MgSi$_2$B$_{12}$ (space group No. 62), gallium on the silicon site (Ga$_{Si}$), on the 4c site with fractional coordinates (0.08, 0.25, 0.87)
functional: r2SCAN with HSE06 band edges
emission linewidth at 300 K for electron capture by the 0 charge state: 0.38 eV